Computed values

compound & symmetry & case & theory & remark & isotropic component of the aluminum-27 hyperfine interaction [MHz] & ²⁷Al anisotropic hyperfine constant b (A∥ = a + 2b) [MHz] \\
\hline
wurtzite AlN & P63mc & Co on Al's site, charge -2, spin 1, about C1 symmetry, nucleus: Al with 4 N at 1.81 to 1.94 Å, 3.01 Å from the atom with the most spin & PBEsol on HSE06 geometries & the isotropic part lacks core polarization & 2.43 & 0.78 \\